Calculated properties

Zr5CSb3 in P6_3/mcm, #193; r²SCAN; shear modulus 67 GPa; Young's modulus 171 GPa